{"formula": "KLaTi₂O₆", "sg": "Cm, monoclinic", "case": "neutral V(Ti) defect (site 1 of 2), 30-atom cell, chemical potentials of the pure elements", "xc": "vdW-DF-C09", "remark": "doubtful: it includes the strain energy of another functional's geometry", "defect formation enthalpy ΔH_f [eV]": 14.99}
{"formula": "Al₄PAs₂Sb", "sg": "R3m, rhombohedral", "case": "neutral V(As) defect (site 2 of 2), 32-atom cell, chemical potentials of the pure elements", "xc": "MS2", "remark": "doubtful: it includes the strain energy of another functional's geometry", "defect formation enthalpy ΔH_f [eV]": 4.07}
{"formula": "wurtzite gallium phosphide", "case": "neutral Pᵢ defect, 36-atom host supercell, Ga-rich regime", "xc": "DFT (PBE)", "remark": "doubtful: it includes the strain energy of another functional's geometry", "defect formation enthalpy ΔH_f [eV]": 4.63}
{"formula": "TiNbSi₄", "sg": "Amm2, orthorhombic", "case": "neutral Ti(Nb) defect, 30-atom cell, chemical potentials of the pure elements", "xc": "DFT (PBE)", "defect formation enthalpy ΔH_f [eV]": -0.48}
{"formula": "tin disulfide", "sg": "Fd3̄m, cubic", "case": "neutral Sn(S) defect, 24-atom host supercell, S-rich regime", "xc": "RPBE", "remark": "doubtful: it includes the strain energy of another functional's geometry", "defect formation enthalpy ΔH_f [eV]": 2.18}
{"formula": "Cs₂Mg₂Br₃I₃", "sg": "P6̄m2, hexagonal", "case": "neutral V(Cs) defect (site 2 of 2), 30-atom cell, chemical potentials of the pure elements", "xc": "PBE+D3", "defect formation enthalpy ΔH_f [eV]": 5.35}
{"formula": "FeB-type TiSi", "sg": "Pnma", "case": "neutral Si vacancy, 32-atom cell, Ti-rich", "xc": "DFT (PBEsol)", "defect formation enthalpy ΔH_f [eV]": 1.32}
{"formula": "ordered Cd₀.₅Zn₀.₅Se", "sg": "P4̄m2, tetragonal", "case": "neutral V(Cd) defect, 32-atom cell, chemical potentials of the pure elements", "xc": "DFT (PBEsol)", "defect formation enthalpy ΔH_f [eV]": 3.10}
{"formula": "Pb5Se4Te", "sg": "C2/m", "case": "neutral Se vacancy (site 1 of 2), 30-atom cell, from the pure elements", "xc": "r2SCAN meta-GGA", "remark": "doubtful: it includes the strain energy of another functional's geometry", "defect formation enthalpy ΔH_f [eV]": 2.46}
{"formula": "ordered W₀.₂₅Mo₀.₇₅Te₂", "sg": "Pmm2, orthorhombic", "case": "neutral V(Te) defect (site 2 of 4), 24-atom cell, chemical potentials of the pure elements", "xc": "optB88-vdW", "remark": "doubtful: it includes the strain energy of another functional's geometry", "defect formation enthalpy ΔH_f [eV]": 2.67}
{"formula": "ZrTi3O8", "sg": "Cmmm", "case": "neutral Zr-on-Ti antisite (site 1 of 2), 48-atom cell, from the pure elements", "xc": "DFT (PBE)", "remark": "doubtful: it includes the strain energy of another functional's geometry", "defect formation enthalpy ΔH_f [eV]": -0.33}
{"formula": "WMoS₂Se₂", "sg": "P3m1, trigonal", "case": "neutral W(Mo) defect (next to 6 Se), 36-atom cell, chemical potentials of the pure elements", "xc": "DFT (PBE)", "remark": "doubtful: it includes the strain energy of another functional's geometry", "defect formation enthalpy ΔH_f [eV]": 0.22}